| Crystal | Case | Theory | Remark | Result |
|---|---|---|---|---|
| TaCl5 on Si(111) terminated by one H atom per surface Si atom | adsorbed as the whole molecule, 0.87 per square nanometre | ωB97M-V//r2SCAN+rVV10 | not checked against measurements | energy of adsorption, negative when adsorption is favorable -0.49 eV |
| SiMe2(NMe2)2 adsorbed on amorphous SiO2 with 2.1 OSiMe3 and 2.1 OH per nm² | coverage 0.69 per nm², intact | ωB97M-V//r2SCAN+rVV10 | not checked against measurements; one small patch, and a learned potential made the glass; the surface is metastable, as it has a lower form | energy of adsorption, negative when adsorption is favorable -0.81 eV |
| atomic F adsorbed on chlorinated α-Al2O3(0001), with 5.1 terminal Cl and 5.1 bridging OH per nm² | adsorbate density 0.73 nm^-2 | ωB97M-V//r2SCAN+rVV10 | not checked against measurements; distant slab atoms move, so it may depend on the cell's size; at best metastable, as a reacted form is lower in r2SCAN+rVV10 | energy of adsorption, negative when adsorption is favorable -1.75 eV; E_ad referenced to 0.5 F2 -0.93 eV |